Calculated properties

- ordered Sc<sub>0.75</sub>Al<sub>0.125</sub>In<sub>0.125</sub>N in Cm: PET-MAD-S 1.6 (machine-learned potential) Voigt–Reuss–Hill shear modulus 151.7 GPa, polycrystalline Young's modulus (Hill) 363.7 GPa, largest normal-mode wavenumber at the simulation cell's Brillouin-zone center 694.7 cm⁻¹, Sc<sub>3</sub>InN<sub>4</sub>–Sc<sub>3</sub>AlN<sub>4</sub> mixing energy (C2/m endmembers as reference) -0.584 meV per atom, Hill-averaged Poisson ratio 0.199, polycrystalline longitudinal elastic wave velocity v<sub>l</sub> 9.073 km s⁻¹
- YScInN3 in P3m1, neutral In-on-Y antisite, 24-atom cell, from the pure elements: DFT (PBEsol) formation energy 3.95 eV
- CaYAsS in P4/mmm, (110) surface, 8.5 Å film: DFT (PBEsol) nearest-neighbor distance averaged over all atoms 2.811 Å, film thickness (nucleus to nucleus) 5.794 Å, shortest nearest-neighbor distance 2.754 Å
- wurtzite AlP in P63mc, (11-20) surface, 3.9 Å film: DFT (LDA) calculated E<sub>g</sub>^dir 2.382 eV; vs lab value: bulk AlP (F-43m): smallest direct gap = 3.55 eV (300 K)
- Na<sub>2</sub>Zn<sub>2</sub>CSe in P4mm: DFT (r2SCAN) calculated bandgap energy 0.91 eV
- ordered Ta<sub>0.2</sub>Nb<sub>0.8</sub>N in P-6m2, neutral niobium vacancy defect (site 1 of 2), 40 atoms per supercell, pure elements as reference: DFT (r2SCAN) formation energy 3.95 eV
- HfSn3S8 in P-3m1, sheet, 1 layer: HSE06@PBE calculated bandgap energy 1.85 eV
- rutile-type iridium(IV) oxide (100) surface, slab thickness = 13.5 Å: DFT (PBE) DOS within ~0.2 eV of E<sub>F</sub> 0.702 states/eV per atom
- elemental tin (0001) surface in P6<sub>3</sub>/mmc, 15.3 Å layer with hydrogen surface passivation: RPBE (remark: doubtful) DOS within ~0.2 eV of E<sub>F</sub> 0.023 states/eV per atom
- LiZn, (111) film, about 11 Å thick, with Au for the outermost Li: DFT (PBE) DOS within ~0.2 eV of E<sub>F</sub> 0.310 states/eV per atom
- zinc-blende cadmium(II) selenide (110) surface, slab thickness = 17.2 Å: PBE0@PBE calculated bandgap energy 2.50 eV; vs lab value: bulk CdSe (zincblende, F-43m): band gap = 1.71 eV
- ordered Sc<sub>0.8</sub>In<sub>0.2</sub>N in R-3m, neutral nitrogen vacancy defect (site 3 of 3), 30-site supercell: DFT (PBEsol) mean outward relaxation of the nearest neighbours around the defect 0.094 Å, largest displacement of a host atom 0.096 Å